clean (100) surface of TiN, reaction [C4H9S]* + NiCp2 → C5H5* + [C4H9S]Ni(C5H5) (NiCp2 = bis(cyclopentadienyl)nickel) at a full inhibitor layer of butanethiol (bound by BuSH → C4H9S* + ½ H2; 5.6 per nm²), 1.78 nm² supercell by r2SCAN+rVV10 (remark: not checked against measurements; from a constrained structure, not a true saddle; the reference layer relaxed to a lower form) → transition-state energy (relative to the separated reactants) 4.94 eV, activation barrier (from the adsorbed state) 5.34 eV
clean Cu(111), reaction [C4H9S]* + TiI4 → I* + [C4H9S]TiI3 at a full inhibitor layer of butanethiol (bound by BuSH → C4H9S* + ½ H2; 6.1 per nm²), less one molecule per cell,, 1.48 nm² supercell by optB88-vdW//r2SCAN+rVV10 (remark: not checked against measurements; from a constrained structure, not a true saddle; the top may be a constrained point on the way into the layer) → transition-state energy (relative to the separated reactants) 0.96 eV
clean Ru(0001), reaction Hf(MeCp)2Me2 → Hf(MeCp)Me2* + MeCp* (Hf(MeCp)2Me2 = dimethylbis(methylcyclopentadienyl)hafnium) at a full inhibitor layer of aniline (bound by aniline → C6H6N* + ½ H2; 1.9 per nm²), 1.57 nm² supercell by optB88-vdW//r2SCAN+rVV10 (remark: not checked against measurements; from a constrained structure, not a true saddle; other bonds change too) → transition-state energy (relative to the separated reactants) 0.49 eV, activation barrier (from the adsorbed state) 1.61 eV, shift of the transition-state energy by the inhibitor (inhibited less uninhibited surface, each at its best site) 2.52 eV
a-HfO$_{2}$ with a surface OH coverage of 6.7 per nm², reaction [C2H2N3]* + HfCp(NMe2)3 → NMe2* + [C2H2N3]Hf(C5H5)(NMe2)2* (HfCp(NMe2)3 = (cyclopentadienyl)tris(dimethylamido)hafnium) at a full inhibitor layer of 1,2,4-triazole (bound by triazole + OH* → C2H2N3* + H2O; 4.2 per nm²), 1.19 nm² supercell by ωB97M-V//r2SCAN+rVV10 (remark: not checked against measurements; an unconfirmed saddle; one patch of a glass that a learned potential made) → transition-state energy (relative to the separated reactants) 0.81 eV, activation barrier (from the adsorbed state) 1.95 eV